RPBE on r²SCAN geometries gives P substituted at the Nb position in non-crystalline Ni₆₀Nb₄₀ (averaged over sites) (remark: not checked against measurements; a learned potential made the glass; some hops differ from the host atom's; only 1 site gave a value; sites were chosen for an easy hop of the host's atom) a binding energy to a neighbouring Nb vacancy (positive if they attract) of 0.06 eV.

RPBE on r²SCAN geometries predicts that Zn on Nb's site in amorphous Ni60Nb40 (mean over sites) (remark: not checked against measurements; a learned potential made the glass; only 2 sites gave a value; sites were chosen for an easy hop of the host's atom) has a binding energy to a neighbouring Nb vacancy (positive if they attract) of -0.07 eV and a barrier to hop into a neighbouring Nb vacancy of 0.43 eV.